Computed values

With r2SCAN + harmonic transition-state theory, we obtain for a Si dangling bond (backed by two Si and one Ge, a model of the Pb1 centre) near the interface of SiO2/Si0.75Ge0.25(001) strained to Si (1.0 Å into the Si0.75Ge0.25 from interface 1, total charge 0, reaction: Si-H + H2O → Si-OH + H2) (remark: one path at one site in one model; only H's modes are counted; no tunnelling; not checked against measurements) a kH/kD for the forward reaction at 125 °C of 4.1 and a kH/kD for the forward reaction at 400 °C of 2.6.
Calculations on a regular O atom near the interface of amorphous SiO2 on amorphous InGaZnO4 (model 2) (2.1 Å into the amorphous InGaZnO4 from interface 2, total charge +1, reaction: O-H → H on another O, sought towards the channel's middle) with r2SCAN + harmonic transition-state theory (remark: one path at one site in one model; an end point may not be fully relaxed; the reactants have a lower arrangement; only H's modes are counted; no tunnelling; not checked against measurements) yield a kH/kD for the forward reaction at 125 °C of 3.7 and a kH/kD for the forward reaction at 400 °C of 2.4.